Calculated properties

Within r²SCAN, the (110) surface of Zr2Co6B (Fm-3m) (ending in 2 Co over Zr2Co2B) is found to have an azimuthally averaged tensile surface stress of 2.7 N/m.
The (100) surface of Ce<sub>3</sub>Ga (#221) (outermost layer half a layer of Ce, subsurface CeGa) was studied in r²SCAN, where its azimuthally averaged tensile surface stress equals 1.8 N/m.
The (103) surface of AuSn<sub>4</sub> (#88) (outermost layer AuSn, subsurface Sn) was studied in r²SCAN, where its azimuthally averaged tensile surface stress equals 0.7 N/m.
The (110) surface of rocksalt HgTe (outermost layer half a layer of HgTe, subsurface HgTe) was studied in r2SCAN+rVV10, where its azimuthally averaged tensile surface stress equals 0.7 N/m.
The (10-17) surface of YScN<sub>2</sub> (#166) (outermost layer half a layer of Sc, subsurface N) was studied in r²SCAN, where its azimuthally averaged tensile surface stress equals 0.7 N/m.
The (010) surface of ε-Ag3Sn (Pmmn) (ending in half a plane of Ag over AgSn) was studied in r²SCAN, where its azimuthally averaged tensile surface stress equals 0.7 N/m.
The (100) surface of Ti4TaC5 (I4/m) (ending in TiC over TiC and TaC) was studied in r²SCAN, where its azimuthally averaged tensile surface stress equals 1.5 N/m.
The (111) surface of B2 W<sub>0.5</sub>Mo<sub>0.5</sub> (outermost layer half a layer of Mo, subsurface W) was studied in r²SCAN, where its azimuthally averaged tensile surface stress equals 2.1 N/m.
Within r2SCAN+rVV10, the (130) surface of HfSe<sub>3</sub> (#63) (outermost layer Se, subsurface Se (out of HfSe), Hf (out of HfSe), Se and Se) is found to have an azimuthally averaged tensile surface stress of 0.3 N/m.
Within r²SCAN, the (130) surface of RbGd2CuS4 (Cmcm) (ending in half a plane of Cu over Rb) is found to have an azimuthally averaged tensile surface stress of 0.9 N/m.
A (001) slab of PrRu₂P₂ (I4/mmm, tetragonal) (terminated by half a plane of Pr, with P beneath) was studied in r²SCAN, where its azimuthally averaged tensile surface stress equals 0.5 N/m.
The (101) surface of MgTa2O6 (P42/mnm) (ending in O over half a plane of Mg and O) was studied in r²SCAN, where its azimuthally averaged tensile surface stress equals 0.4 N/m.